Sn on Ti's site in rhombohedral BaTiO3 (R3m) was studied in DFT-r2SCAN, where its QTAIM charge of the Sn atom with the defect in the 0 charge state equals 2.56 e.